Simulation summary

r2SCAN on HSE06 geometries predicts that the Mg-Li pair (Mg_Hf–Li_i) in baddeleyite-type hafnium(IV) oxide (charge 0, spin 1/2, about C1 symmetry, nucleus: O with 1 Li at 2.01 Å, 2 Hf at 2.03 to 2.13 Å and 1 Mg at 2.07 Å, 2.68 Å from the atom with the most spin) (remark: this charge is never the stable one; the sign means little, as η is near 1) has an oxygen-17 quadrupole coupling constant (QCC) of -1.14 MHz.

r2SCAN on HSE06 geometries predicts that the F-Si pair (F_O–Si_Hf) in hafnium(IV) silicate in I4_1/amd, no. 141 (charge +2, spin 1/2, about C1 symmetry, nucleus: O with 1 Si at 1.57 Å and 1 Hf at 2.06 Å, 2.55 Å from the atom with the most spin) has an oxygen-17 quadrupole coupling constant (QCC) of -2.61 MHz and a spin density integrated over the atom's Voronoi cell of 0.127 electrons.

r2SCAN on HSE06 geometries predicts that the C-Si pair (C_O–Si_Al) in alpha-aluminum(III) oxide in R-3c, no. 167 (charge +2, spin 1/2, about C1 symmetry, nucleus: O with 3 Al at 1.88 to 2.00 Å and 1 Si at 1.92 Å, 2.75 Å from the atom with the most spin) has an oxygen-17 quadrupole coupling constant (QCC) of 3.03 MHz and a spin density integrated over the atom's Voronoi cell of 0.020 electrons.

r2SCAN on HSE06 geometries predicts that the B-Ti pair (B_Mg–Ti_Mg) in magnesium monoxide in Fm-3m, no. 225 (charge -1, spin 1, about Cs symmetry, nucleus: O with 5 Mg at 1.96 to 2.06 Å, 4.79 Å from the atom with the most spin) has an oxygen-17 quadrupole coupling constant (QCC) of 1.37 MHz and a spin density integrated over the atom's Voronoi cell of 0.052 electrons.

r2SCAN on HSE06 geometries gives the La-Ta pair (La_Zr–Ta_Hf) in ordered Hf0.5Zr0.5O2 in Pc, no. 7 (polar orthorhombic phase, Hf and Zr in alternate (001) planes, charge +1, spin 1/2, about C1 symmetry, nucleus: O with 1 O at 2.07 Å, 2 Hf at 2.20 to 2.33 Å and 2 Zr at 2.22 to 2.27 Å, 2.07 Å from the atom with the most spin) (remark: a lower, rearranged state exists) an oxygen-17 quadrupole coupling constant (QCC) of -5.94 MHz and a spin density integrated over the atom's Voronoi cell of 0.383 electrons.

PBEsol on HSE06 geometries gives the F-Ti pair (F_O–Ti_Zr) in monoclinic zirconium(IV) oxide in P2_1/c, no. 14 (charge -1, spin 1, on the O site with 3 Zr at a mean 2.09 Å, about C1 symmetry, nucleus: O with 3 Zr at 2.12 to 2.18 Å and 1 Ti at 2.27 Å, 2.27 Å from the atom with the most spin) (remark: the sign means little, as η is near 1) an oxygen-17 quadrupole coupling constant (QCC) of -0.04 MHz.

r2SCAN on HSE06 geometries gives a Sr substitutional on Ga in beta-gallium sesquioxide (charge +1, spin 1, on the Ga site with 6 O at a mean 2.00 Å, about Cs symmetry, nucleus: O with 2 Ga at 1.89 to 2.07 Å and 1 Sr at 2.39 Å, with the most spin, mean of 2 alike) (remark: a lower, rearranged state exists) an oxygen-17 quadrupole coupling constant (QCC) of -8.43 MHz and a spin density integrated over the atom's Voronoi cell of 0.566 electrons.

r2SCAN on HSE06 geometries gives the C-Zr pair (C_Si–Zr_Si) in α-quartz silicon(IV) oxide in P3_221, no. 154 (charge +1, spin 1/2, about C1 symmetry, nucleus: O with 1 C at 1.30 Å and 1 Si at 1.69 Å, 2.74 Å from the atom with the most spin) an oxygen-17 quadrupole coupling constant (QCC) of -8.75 MHz and a spin density integrated over the atom's Voronoi cell of 0.015 electrons.